DFT results

Calculations on gaseous Pt(allyl)2⁻ (doublet, rearranged, anion of: bis(allyl)platinum) with ωB97X-D3(BJ) (remark: the ion is at best metastable) yield a zero-point energy of 3.891 eV.